Calculated properties

According to PET-OMat-S (machine-learned potential), β-NaFeO2-type MgSiN₂ (uniaxial [100] strain of -2%) has a strain energy Es of 3.208 meV/atom and an axial stress under uniaxial loading (tensile positive) of -4.679 GPa.